Calculated properties

calcium magnesium zinc silicide Ca2MgZn4Si3 (space group P-4m2, tetragonal) by r2SCAN meta-GGA => average interband contribution to Im(ε) in the 800–2500 nm range 14
platinum manganese (space group P4/mmm, tetragonal) by r2SCAN meta-GGA => average interband contribution to Im(ε) in the 800–2500 nm range 16
MgCuSn (space group P63mc) by r2SCAN meta-GGA => average interband contribution to Im(ε) in the 800–2500 nm range 15
TaNi2Ru intermetallic (space group I4/mmm, tetragonal) by r2SCAN meta-GGA => average interband contribution to Im(ε) in the 800–2500 nm range 41
cerium osmium silicide CeOs2Si2 (space group I4/mmm, tetragonal) by r2SCAN meta-GGA => average interband contribution to Im(ε) in the 800–2500 nm range 33
CaPtAu3 intermetallic (space group Cmcm, orthorhombic) by r2SCAN meta-GGA => average interband contribution to Im(ε) in the 800–2500 nm range 26
scandium gallium boride Sc2GaB2 (space group Cmmm, orthorhombic) by r2SCAN meta-GGA => average interband contribution to Im(ε) in the 800–2500 nm range 24
ThZnGe2 (space group I4/mmm) by r2SCAN meta-GGA => average interband contribution to Im(ε) in the 800–2500 nm range 29
RhPd2Pt intermetallic (space group P4/mmm, tetragonal) by r2SCAN meta-GGA => average interband contribution to Im(ε) in the 800–2500 nm range 69
ScPd6Ag intermetallic (space group P4/mmm, tetragonal) by r2SCAN meta-GGA => average interband contribution to Im(ε) in the 800–2500 nm range 36
RuRh4In5 intermetallic (space group P4/mmm, tetragonal) by r2SCAN meta-GGA => average interband contribution to Im(ε) in the 800–2500 nm range 25
Sr5Al5Sn intermetallic (space group P-6m2, hexagonal) by r2SCAN meta-GGA => average interband contribution to Im(ε) in the 800–2500 nm range 24
calcium rhenium nitride CaReN2 (space group P4/mmm, tetragonal) by r2SCAN meta-GGA => average interband contribution to Im(ε) in the 800–2500 nm range 8.6
Ca2LaMg2In2 (space group R-3m) by r2SCAN meta-GGA => average interband contribution to Im(ε) in the 800–2500 nm range 28
barium lanthanum telluride BaLa3Te4 (space group Cmmm, orthorhombic) by r²SCAN+rVV10 => average interband contribution to Im(ε) in the 800–2500 nm range 2.7
CaRu2PN (space group Cmcm, orthorhombic) by r2SCAN meta-GGA => average interband contribution to Im(ε) in the 800–2500 nm range 33
CaThGa3 (space group Cmcm) by r2SCAN meta-GGA => average interband contribution to Im(ε) in the 800–2500 nm range 27
lanthanum aluminum antimonide La2AlSb4 (space group P-4m2, tetragonal) by r²SCAN+rVV10 => average interband contribution to Im(ε) in the 800–2500 nm range 16
cerium zirconium tantalum nitride CeZrTaN3 (space group P2_1/m, monoclinic) by r2SCAN meta-GGA => average interband contribution to Im(ε) in the 800–2500 nm range 31
RbPtPb2 intermetallic (space group Cmcm, orthorhombic) by r2SCAN meta-GGA => average interband contribution to Im(ε) in the 800–2500 nm range 19
Y2Cu2Ga3 intermetallic (space group Cmcm, orthorhombic) by r2SCAN meta-GGA => average interband contribution to Im(ε) in the 800–2500 nm range 31
yttrium copper tin germanide Y2Cu2SnGe (space group P3m1, trigonal) by r2SCAN meta-GGA => average interband contribution to Im(ε) in the 800–2500 nm range 13
Y2Pd3Pt3 intermetallic (space group Pmmm, orthorhombic) by r2SCAN meta-GGA => average interband contribution to Im(ε) in the 800–2500 nm range 10
HfZrMnRh intermetallic (space group P4mm, tetragonal) by r2SCAN meta-GGA => average interband contribution to Im(ε) in the 800–2500 nm range 44
zirconium copper germanide Zr3Cu4Ge4 (space group Immm, orthorhombic) by r2SCAN meta-GGA => average interband contribution to Im(ε) in the 800–2500 nm range 24
yttrium zinc boride Y2ZnB2 (space group Cmmm, orthorhombic) by r2SCAN meta-GGA => average interband contribution to Im(ε) in the 800–2500 nm range 15
hafnium indium tin boride Hf4InSnB2 (space group P-6m2, hexagonal) by r2SCAN meta-GGA => average interband contribution to Im(ε) in the 800–2500 nm range 29
Pd7Pt2Bi2 intermetallic (space group Imm2, orthorhombic) by r2SCAN meta-GGA => average interband contribution to Im(ε) in the 800–2500 nm range 61
nickel tin phosphide NiSnP (space group P2_1/c, monoclinic) by r2SCAN meta-GGA => average interband contribution to Im(ε) in the 800–2500 nm range 29
LiSmSn (space group P63mc) by r2SCAN meta-GGA => average interband contribution to Im(ε) in the 800–2500 nm range 17
lanthanum nickel germanide La2NiGe3 (space group Fmmm, orthorhombic) by r2SCAN meta-GGA => average interband contribution to Im(ε) in the 800–2500 nm range 22
Ba3Pd6Sb2As (space group P-3m1, trigonal) by r²SCAN+rVV10 => average interband contribution to Im(ε) in the 800–2500 nm range 17